Calculations on Ca5NbO6 (space group C2/m) (+2.4% uniaxial strain along [100]) with HSE06 (remark: doubtful: this method may have relaxed the cell to another structure than the given one) yield a DOS within ~0.4 eV of EF of 0.211 states/eV per atom.
Calculations on Sc3LaAl8 (space group P3m1) with r2SCAN yield a DOS within ~0.4 eV of EF of 0.562 states/eV per atom.
With PBEsol, we obtain for Heusler AlRu2Ti a DOS within ~0.4 eV of EF of 0.813 states/eV per atom and a highest Γ-point phonon frequency of the simulation cell of 331.5 cm-1.
Calculations on AgAu5 (space group P2/m) with LDA yield a DOS within ~0.4 eV of EF of 0.286 states/eV per atom.
Calculations on Zr3C2As (space group P63/mmc) with LDA yield a DOS within ~0.4 eV of EF of 0.353 states/eV per atom.
With LDA, we obtain for W2Ti2Ge3Si5 (space group P4mm) a DOS within ~0.4 eV of EF of 0.343 states/eV per atom.
Calculations on GaZnAg2 (space group Fmmm) with LDA yield a DOS within ~0.4 eV of EF of 0.299 states/eV per atom.
With PBEsol, we obtain for AlCuSeS (space group Cm) a DOS within ~0.4 eV of EF of 0.151 states/eV per atom, a modulus of rigidity (Hill average) of 23.40 GPa, an E_Hill of 63.64 GPa, a highest Γ-point phonon frequency of the simulation cell of 486.3 cm-1, a ΔH_mix relative to CuAlSe2 (P3m1) and CuAlS2 (P3m1) of 13.21 meV/atom and a νH of 0.360.
Calculations on cubic NiSrO3 with PBEsol+U yield a DOS within ~0.4 eV of EF of 0.531 states/eV per atom and a maximum spin magnetic moment on a single atom of 1.130 Bohr magnetons.
Calculations on ordered Hf0.5Zr2Ti0.5Sn (space group C2/m) with LDA yield a DOS within ~0.4 eV of EF of 1.283 states/eV per atom.
With LDA, we obtain for Be3HgS2Te2 (space group Cm) a DOS within ~0.4 eV of EF of 0.169 states/eV per atom.
With LDA, we obtain for AgAuBaGe2 (space group F222) a DOS within ~0.4 eV of EF of 0.385 states/eV per atom.
Calculations on Ga2AlZr6N3 (space group C2/m) with LDA yield a DOS within ~0.4 eV of EF of 0.372 states/eV per atom.
With PBEsol, we obtain for Cu2Ag2In (space group Cm) a DOS within ~0.4 eV of EF of 0.278 states/eV per atom, a highest Γ-point phonon frequency of the simulation cell of 185.3 cm-1 and a ΔH_mix relative to Ag4In (I4/m) and Cu4In (I4/m) of 55.70 meV/atom.
With r2SCAN, we obtain for TaNbW10 (space group P-1) a DOS within ~0.4 eV of EF of 0.365 states/eV per atom.
Calculations on Cu2SnGeAs4 (space group I-4) with HSE06 yield a DOS within ~0.4 eV of EF of 0.384 states/eV per atom, a highest Γ-point phonon frequency of the simulation cell of 256.9 cm-1 and a ΔH_mix relative to CuGeAs2 (I-42d) and CuSnAs2 (I-42d) of 1.335 meV/atom.
With MS-PBEl, we obtain for ordered CaHf0.5Zr0.5Sb2 (space group P2/m) a DOS within ~0.4 eV of EF of 0.259 states/eV per atom.
Calculations on Lu3MgO (space group R-3m) (keeping the MgGd3O lattice) with PBEsol+SOC yield a DOS within ~0.4 eV of EF of 0.763 states/eV per atom.
Calculations on Cu2CoSc3 (space group P2/m) with LDA yield a DOS within ~0.4 eV of EF of 0.720 states/eV per atom and a maximum spin magnetic moment on a single atom of 0.000 Bohr magnetons.
Calculations on Zn2Ge (space group Fm-3m) with PBEsol yield a DOS within ~0.4 eV of EF of 0.244 states/eV per atom and a highest Γ-point phonon frequency of the simulation cell of 201.8 cm-1.
Calculations on ZrCuGa (space group P-6m2) with HSE06 yield a DOS within ~0.4 eV of EF of 0.316 states/eV per atom, a modulus of rigidity (Hill average) of 85.39 GPa, an E_Hill of 209.1 GPa, a single-crystal elastic constant C11 of 239.0 GPa, a single-crystal elastic constant C12 of 81.40 GPa and a single-crystal elastic constant C13 of 74.39 GPa.
With optPBE-vdW, we obtain for MoFe2Si (space group I4/mmm) a DOS within ~0.4 eV of EF of 0.845 states/eV per atom, a spin polarisation of the electronic states near the Fermi level of 68.85 % and a maximum spin magnetic moment on a single atom of 0.907 Bohr magnetons.
With LDA, we obtain for ordered Ba0.5Ca0.5Sr2InO (space group I4/mmm) a DOS within ~0.4 eV of EF of 0.650 states/eV per atom.
With HISS, we obtain for ZrTiNbN3 (space group P312) a DOS within ~0.4 eV of EF of 0.393 states/eV per atom.